[HSE06 ΔSCF on r2SCAN+rVV10 geometries] hydroxylated anatase TiO2(001) surface (4.7 terminal OH/nm²), O atom (in C3H6O; bonded to C, and to Ti of the surface; accepting an H bond from O) of reacted acetone (turned into C3H7O2 (with OH from the slab, on Ti)), coverage 0.78 per nm² (remark: not checked against measurements; the real surface's full reconstruction is left out; other products may be lower): core-level O 1s binding-energy shift (relative to O bonded to C in gaseous acetone) = -1.00 eV
[r2SCAN+rVV10] a-Si:H with C_H = 10 at.% (simulation cell: H12Si108), reaction Si-H + H2S → Si-SH + H2 of one molecule with one Si-H bond, at the bond with the lowest transition state found (remark: barely checked against measurements; a learned potential made the glass; probably about 0.2 eV too low, to judge by coupled cluster on molecules; a higher saddle may lie on the way; the gap nearly closes, so one determinant may be unreliable; includes the molecule's move from another atom, where it may react more easily): reaction barrier measured from the molecule's most stable state beside the bond = 1.13 eV
[RPBE//rev-vdW-DF2] Zn(C2H5)2* dissociation into Zn(C2H5)* and C2H5* on O-precovered Ru(0001) (9.8 O/nm²), 1.02 nm² cell (remark: it may split as it lands; the reactant is unbound in this method, so this means little): activation barrier relative to the adsorbed reactant = 0.11 eV
[DFT-LDA] rock-salt BaO with 1 Mg for Ba in 16 formula units, stress-free, space group R3m, pseudocubic axes a ≤ b ≤ c, single domain at 0 K and fixed strain (remark: the same calculation in r2SCAN+rVV10 missed its lab check; the cell is polar, so this may be a frozen ferroelectric's response): lowest principal static k-value = 44.3, middle eigenvalue of the static dielectric tensor = 46.3, largest principal static dielectric constant = 46.3